binary-encounter-Bethe (BEB) theory on G0W0 levels//ωB97X-D3(BJ) run on gaseous AlH(NEtMe), name: (ethylmethylamido)hydridoaluminium (remark: not checked against measurements) finished: E(σ_max) for electron-impact ionization = 66 eV
binary-encounter-Bethe (BEB) theory on G0W0 levels//ωB97X-D3(BJ) run on gaseous TeMeBr, name: bromo(methyl)tellurium (remark: not checked against measurements) finished: E(σ_max) for electron-impact ionization = 58 eV
binary-encounter-Bethe (BEB) theory on G0W0 levels//ωB97X-D3(BJ) run on gaseous PhCF3, name: trifluoromethylbenzene (remark: not checked against measurements) finished: E(σ_max) for electron-impact ionization = 87 eV
binary-encounter-Bethe (BEB) theory on G0W0 levels//ωB97X-D3(BJ) run on gaseous Mg(OEt), name: ethoxomagnesium (remark: not checked against measurements) finished: E(σ_max) for electron-impact ionization = 66 eV
binary-encounter-Bethe (BEB) theory on G0W0 levels//ωB97X-D3(BJ) run on gaseous GeCl3(OSiMe3), name: trichloro(trimethylsiloxy)germane (remark: not checked against measurements) finished: E(σ_max) for electron-impact ionization = 72 eV
binary-encounter-Bethe (BEB) theory on G0W0 levels//ωB97X-D3(BJ) run on gaseous AlF(OH), name: fluoro(hydroxo)aluminium (remark: not checked against measurements) finished: E(σ_max) for electron-impact ionization = 85 eV
binary-encounter-Bethe (BEB) theory on G0W0 levels//ωB97X-D3(BJ) run on gaseous SiMe2(NH2)2, name: diaminodimethylsilane (remark: not checked against measurements) finished: E(σ_max) for electron-impact ionization = 72 eV
binary-encounter-Bethe (BEB) theory on G0W0 levels//ωB97X-D3(BJ) run on gaseous Al(CF3)3, name: tris(trifluoromethyl)aluminium (remark: not checked against measurements) finished: E(σ_max) for electron-impact ionization = 114 eV